amorphous Al47Sc30Si23 oxide by HSE06 (remark: a learned potential made the glass) -> computed band gap E_g including band-tail states 5.448 eV
a-Si₃₀.₆Y₅.₇Ti₁.₉O₃₈.₃N₂₃.₅ by HSE06 (remark: a learned potential made the glass) -> computed band gap E_g including band-tail states 3.823 eV